Computed values

We ran r²SCAN+rVV10 on CaNi3Al2 [P6/mmm, No. 191] and found that its formation energy from the elements is -0.46 eV/atom.